Simulation summary

FeMnPtPd2Ni3 [Pm] by AM05 (remark: doubtful: it includes the strain energy of another functional's geometry) => E_f 0.0 eV/atom
ordered Zr₀.₇₅Ti₀.₂₅O₂ [Cm] by SevenNet-l3i5 (machine-learned potential) => E_f -3.2 eV/atom
sodium rhodium sulfide NaRhS₂ [P3̄m1] by SevenNet-l3i5 (machine-learned potential) => E_f -0.7 eV/atom
calcium manganese iron silicide CaMnFeSi₂ [I4̄m2] by r2SCAN+rVV10 => E_f -0.4 eV/atom
ordered FeTe₀.₂₅Se₀.₇₅S [Cm] by PET-OMat-S (machine-learned potential) => E_f -0.3 eV/atom
ordered Mg₀.₅Cd₀.₅S [Cm] by r2SCAN meta-GGA => E_f -1.2 eV/atom
RuSn₄ intermetallic [Ccce] by r2SCAN meta-GGA => E_f 0.0 eV/atom
hafnium nickel bismuth antimonide Hf₂Ni₂BiSb [C2/m] by vdW-DF (remark: doubtful: it includes the strain energy of another functional's geometry) => E_f -0.3 eV/atom